DFT results

α-quartz silica (space group P3221), oxygen–silicon divacancy (Vac_O–Vac_Si), charge -1, spin 1/2, about C1 symmetry, nucleus: O with 1 Si at 1.60 Å, 2.43 Å from the atom with the most spin
functional: r2SCAN on HSE06 geometries
C_Q(¹⁷O): -7.22 MHz
spin-up minus spin-down electron count in the atom's Voronoi cell: 0.467 electrons

reaction N(CH3)2* + N2H4* → HN(CH3)2* + NH2NH* on Mo/N-terminated β-Mo2N(001)
functional: harmonic transition-state theory on r2SCAN+rVV10//rev-vdW-DF2
remark: the same calculation in rev-vdW-DF2 missed its lab check on barriers
log10(k_rev/s⁻¹) at 300 °C, per site at unit coverages: 8.0

amorphous In-Ga-Zn-O (In:Ga:Zn = 4:1:1), In atom (bonded to 6 O; 2.35 Å from the defect) at an O vacancy holding one H (charge -1; as H on metal; the missing O was bonded to 2 In and 2 Ga; nearest metals Ga at 1.8 Å, Ga at 2.2 Å, In at 2.3 Å, In at 2.3 Å and Ga at 3.4 Å)
functional: r2SCAN
remark: not checked against measurements; a learned potential made the glass; the structure isn't a minimum in HSE06; it may ionize in a larger cell; metals trap two of the electrons, and in HSE06 such forms are almost never as stable as charge +1; without the cell's charged background, about 0.2 eV higher per unit of positive charge; with the core hole its sign may differ
initial-state contribution to the In 1s binding energy shift from the average over In atoms in the defect-free film: 0.18 eV
ΔE_B(In 1s, initial state) with respect to the same site in the defect-free cell: -0.12 eV

Ga:Hf0.5Zr0.5O2 in the antipolar Pbca phase, 6.25 cation% Ga, with compensating V_O on 1.56% of O sites, no applied stress, one SQS realization with cell contents Hf15Zr15Ga2O63
functional: PBEsol
remark: not checked against measurements
min(a_pc, b_pc, c_pc): 4.998 Å
intermediate axis length of the pseudocubic unit cell: 5.059 Å
longest pseudocubic axis: 5.214 Å

BaNi2Si2 (space group Cmcm), r2SCAN structure, axes b < a < c
functional: HSE06
average Fermi velocity: 6.29 ×10⁵ m/s

the gas-phase reaction Al(NEt2)3 + H2S → Al(NEt2)2(SH) + HNEt2
functional: r2SCAN-D4//PBE0-D3(BJ)
remark: not checked against measurements; the reactants first form a complex; the barrier from the reactants' complex may be much higher
one-step activation enthalpy at 298 K relative to the separated reactants: -22.5 kJ/mol

SiMe3(NHSiMe3) adsorbed on Si(111), with one H on each top Si atom, non-dissociative adsorption, θ = 0.87 nm⁻²
functional: r2SCAN+rVV10
deformation energy of the substrate: 0.01 eV
adsorbate preparation energy: 0.01 eV
interaction energy between the deformed adsorbate and the deformed surface: -0.40 eV
adsorption energy contribution from nonlocal vdW correlation: -0.36 eV

the gas-phase protolysis TiBr4 + HCl → TiBr3Cl + HBr
functional: transition-state theory with Eckart tunneling on ωB97M-V//ωB97X-D3(BJ)
remark: this method missed its lab check on rates
log10 k at 100 °C (high-pressure limit, k in cm³ molecule⁻¹ s⁻¹): -21.1
log10 k at 200 °C (high-pressure limit, k in cm³ molecule⁻¹ s⁻¹): -19.2
log10 k at 300 °C (high-pressure limit, k in cm³ molecule⁻¹ s⁻¹): -17.9
log10 k at 400 °C (high-pressure limit, k in cm³ molecule⁻¹ s⁻¹): -16.9